Calculated properties

Within PBEsol, AsGaInN (No. 26) is found to have a wavenumber of the lowest-lying optical phonon at the Brillouin zone centre (negative if imaginary) of 62.32 1/cm.
Within MACE-MPA-0 (machine-learned potential), CaGa<sub>6</sub>Pd (No. 123) is found to have a wavenumber of the lowest-lying optical phonon at the Brillouin zone centre (negative if imaginary) of 39.92 1/cm.
ordered Cd<sub>0.75</sub>Hg<sub>0.25</sub>Se (No. 121) was studied in PBEsol, where its wavenumber of the lowest-lying optical phonon at the Brillouin zone centre (negative if imaginary) equals 31.76 1/cm.
Al<sub>2</sub>Ni (No. 65) was studied in r2SCAN, where its wavenumber of the lowest-lying optical phonon at the Brillouin zone centre (negative if imaginary) equals 134.8 1/cm.
Mg<sub>2</sub>S<sub>3</sub>Zn (No. 9) (in the unit cell of Mg<sub>2</sub>ZnSe<sub>3</sub>) was studied in HSE06, where its wavenumber of the lowest-lying optical phonon at the Brillouin zone centre (negative if imaginary) equals 87.12 1/cm.
Bi<sub>2</sub>KNbO<sub>6</sub> (No. 12) was studied in HSE06, where its wavenumber of the lowest-lying optical phonon at the Brillouin zone centre (negative if imaginary) equals -44.93 1/cm.
Within PET-OMAD-S (machine-learned potential), GaCu2BS4 (No. 82) is found to have a wavenumber of the lowest-lying optical phonon at the Brillouin zone centre (negative if imaginary) of 84.78 1/cm, an average κ<sub>L</sub> at 300 K of 6.819 W/mK, a lattice thermal conductivity κ<sub>⊥</sub> (normal to c) at 300 K of 6.712 W/mK, a κ<sub>ph</sub> ∥ c at 300 K of 7.033 W/mK and an average lattice thermal conductivity of the isotopically pure crystal at 300 K of 6.885 W/mK.
Within r2SCAN, CoIn<sub>3</sub>Ni<sub>2</sub> (No. 123) is found to have a wavenumber of the lowest-lying optical phonon at the Brillouin zone centre (negative if imaginary) of 83.50 1/cm.
NiV<sub>4</sub> (No. 12) (+1.5% biaxial strain parallel to (001)) was studied in MEAM (force field), where its wavenumber of the lowest-lying optical phonon at the Brillouin zone centre (negative if imaginary) equals 147.0 1/cm.
Within r2SCAN, Ag<sub>2</sub>MgSe<sub>4</sub>Sn (No. 121) (-0.5% biaxial strain parallel to (100)) is found to have a wavenumber of the lowest-lying optical phonon at the Brillouin zone centre (negative if imaginary) of 34.29 1/cm.
HfNb3C4 (Cmmm) was studied in PBEsol, where its wavenumber of the lowest-lying optical phonon at the Brillouin zone centre (negative if imaginary) equals 114.4 1/cm, its λ equals 0.670 and its electronic mean free path ℓ at 300 K equals 4.677 nm.
MgPtPd2 (P4/mmm) (-2% biaxial strain in the (001) plane) was studied in r2SCAN, where its wavenumber of the lowest-lying optical phonon at the Brillouin zone centre (negative if imaginary) equals 125.6 1/cm.